DFT results

amorphous InZnO_x (In/Zn = 2/1), O atom (bonded to 3 In; to 3 In and 1 Zn without the defect; 2.55 Å from the defect) at an O vacancy (charge 0; the missing O was bonded to 4 In; nearest metals In at 2.0 Å, In at 2.0 Å, In at 2.5 Å, In at 2.6 Å and In at 3.3 Å) by DFT-r2SCAN (remark: not checked against measurements; a learned potential made the glass; it may ionize in a larger cell; includes a lasting rearrangement of the glass; with the core hole its sign may differ) -> initial-state O 1s core-level shift (CLS) from the mean O binding energy in the defect-free film -0.35 eV, initial-state ΔBE(O 1s) vs. the same atom without the defect 0.27 eV
bare anatase TiO2(101), F atom (bonded to N; one of 3 alike) of intact adsorbed NF3, coverage 0.86 per nm² by r2SCAN on r2SCAN+rVV10 geometries (remark: at best metastable, as a reacted form is lower) -> initial-state Bader charge of F (no core hole) -0.28 e
CuCl (110), reaction Cu* + Cl* + SMe2(g) → Cu vacancy + CuCl(SMe2)(g) at a top Cu atom (originally bonded to 3 Cl), surface unit cell of 1.60 nm² by rev-vdW-DF2//r2SCAN+rVV10 (remark: not checked against measurements; the whole slab distorted, so it may not be the real surface) -> overall reaction energy per atom removed 0.65 eV
(0001) surface of β-Si3N4 covered with NH2 (6.0 nm⁻²) and NH (6.0 nm⁻²), reaction N-H* + InCp → N-In* + CpH (first ligand exchange), 1.50 nm² surface cell by HSE06-D3(BJ)//r2SCAN+rVV10 (remark: r2SCAN+rVV10 missed its lab check on barriers) -> ΔE‡ relative to the adsorbed reactants 1.16 eV, transition state energy ETS referenced to the non-interacting reactants 0.63 eV, reverse activation energy relative to the adsorbed products 0.32 eV, overall barrier Eb (biggest climb from any state to a downstream state, up to and including desorption) 1.33 eV
Ti2CN [I41/amd], oxygen interstitial defect (O_{i}), most stable site, O takes a site of N and pushes that atom out, O next to 6 Ti and 1 C, one N atom moved from its own site to a site of C, host C displaced off the lattice sites by DFT-r2SCAN -> d_min(O-Ti) 2.06 Å, d_min(O-C) 2.41 Å, O–vacancy distance (vacancy on the nearest ideal N site) 0.27 Å
otherwise clean GaP(110), reaction AsH2* + H* → AsH* + H2(g) (elimination from an adsorbed fragment; the group's H leaves with the other site's H) at two bonded surface atoms (Ga-AsH2 and P-H), 1.25 nm² cell by r2SCAN+rVV10 (remark: charges from the smooth valence density) -> transition-state Bader charge of the reacting phosphorus atom -0.76 e, transition-state Bader charge of the reacting arsenic atom 0.25 e
reaction Co(tmeda)Cl2* → CoCl2* + tmeda* on Si-terminated CoSi2(111), tmeda: tetramethylethylenediamine by rev-vdW-DF2 (remark: this method puts whole depositions too far uphill) -> energy change of the surface reaction, each species adsorbed on its own -0.75 eV
gas-phase dissociative ionization e⁻ + Ga(SMe)3 → Ga(SMe)2 + SMe⁺ (rearranged) + 2 e⁻ by ωB97M-V//ωB97X-D3(BJ) (remark: not checked against measurements) -> 0 K thermochemical threshold energy 11.19 eV